{"compound": "reaction Al(N(CH3)2)Cl* → AlCl* + N(CH3)2* on Al/Cu-terminated η2-CuAl(001) (axes b < c < a)", "method": "optB88-vdW//rev-vdW-DF2", "remark": "the same calculation in rev-vdW-DF2 missed its lab check", "activation barrier relative to the adsorbed reactant [eV]": 1.22}
{"compound": "reaction HBr* → Br* + H* on Sc/Si-terminated ScSi(010) (axes c < a < b)", "method": "r²SCAN+rVV10//rev-vdW-DF2", "remark": "the same calculation in rev-vdW-DF2 missed its lab check; the saddle is mainly another motion than the bond's breaking", "activation barrier relative to the adsorbed reactant [eV]": 0.03, "transition-state energy referenced to the vapour-phase reactant [eV]": -0.43}
{"compound": "CH2CHNH2(a) → CHCHNH2(a) + H(a) on CoSi2(110)-Co/Si", "method": "optB88-vdW//rev-vdW-DF2", "remark": "the same calculation in rev-vdW-DF2 missed its lab check", "activation barrier relative to the adsorbed reactant [eV]": 1.04, "transition-state energy referenced to the vapour-phase reactant [eV]": -0.51}
{"compound": "surface reaction CH3CH(CH3)OH_ads → CH3C(CH3)OH_ads + H_ads on Ru(0001) with 11.8 × 10¹⁴ cm⁻² of preadsorbed F", "system": "lateral cell area: 1.02 nm²", "method": "RPBE//rev-vdW-DF2", "remark": "the barrier may be too high, as the path starts above the reactants' lowest state; the barrier may be too low, as DFT didn't follow the whole path", "activation barrier relative to the adsorbed reactant [eV]": 1.47}
{"compound": "the reaction CHCHCHC* → CHCHCH* + C* on Rh(100)", "method": "optB88-vdW//rev-vdW-DF2", "remark": "the same calculation in rev-vdW-DF2 missed its lab check", "activation barrier relative to the adsorbed reactant [eV]": 0.76}
{"compound": "elementary step CHNH* → CH* + NH* on RuAl(110) with mixed Al/Ru termination", "method": "rev-vdW-DF2", "remark": "this method missed its lab check", "activation barrier relative to the adsorbed reactant [eV]": 0.83}
{"compound": "reaction Cu(hfac)* → Cu(CF3C(O)CC(CF3)O)* + H* on Al/Cu-terminated θ-CuAl2(101)", "system": "hfac: hexafluoroacetylacetonate", "method": "optB88-vdW//rev-vdW-DF2", "remark": "the same calculation in rev-vdW-DF2 missed its lab check; the barrier may be too low, as DFT didn't follow the whole path", "activation barrier relative to the adsorbed reactant [eV]": 1.98}
{"compound": "Al(CH3CH(CH2)CH3)3(ads) → Al(CH3CH(CH2)CH3)2(ads) + CH3CH(CH2)CH3(ads) on NiAl(100), Al termination", "method": "r²SCAN+rVV10//rev-vdW-DF2", "remark": "the same calculation in rev-vdW-DF2 missed its lab check", "activation barrier relative to the adsorbed reactant [eV]": 0.07, "transition-state energy referenced to the vapour-phase reactant [eV]": -1.84}
{"compound": "TiCl3(a) → TiCl2(a) + Cl(a) on Ti5Si3(0001)-Si/Ti", "method": "r²SCAN+rVV10//rev-vdW-DF2", "remark": "the same calculation in rev-vdW-DF2 missed its lab check; run without spin, with rev-vdW-DF2's change with spin added; the program warned about an electronic state", "activation barrier relative to the adsorbed reactant [eV]": 0.42}
{"compound": "Al(CH3)3F* dissociation to Al(CH3)3* + F* on the (110) face of Al-terminated D0₂₃ (ZrAl3-type) ZrAl3", "method": "rev-vdW-DF2", "remark": "this method missed its lab check", "activation barrier relative to the adsorbed reactant [eV]": 1.01}
{"compound": "H loss from adsorbed SiH2I2 to give SiHI2* and H* on the Ni/Si termination of NiSi(111) after preadsorption of 5.2 I atoms nm⁻²", "system": "lateral cell area: 1.16 nm²", "method": "optB88-vdW//rev-vdW-DF2", "remark": "the same calculation in rev-vdW-DF2 missed its lab check on clean surfaces' barriers; it may split as it lands; the layer rearranges into a higher form than its reference, and a lower one may exist", "activation barrier relative to the adsorbed reactant [eV]": 0.89}
{"compound": "HCOOH* → HCO* + OH* on N(CH3)2-precovered Mo(321) (3.6 N(CH3)2/nm²)", "system": "lateral cell area: 1.11 nm²", "method": "rev-vdW-DF2", "remark": "this method missed its lab check on clean surfaces' barriers; only an estimate, as no saddle converged", "activation barrier relative to the adsorbed reactant [eV]": 0.13, "ETS − E(separately adsorbed products) [eV]": 1.80, "coverage-induced shift of the transition-state energy from its clean-surface value, both relative to the gas phase [eV]": 0.17}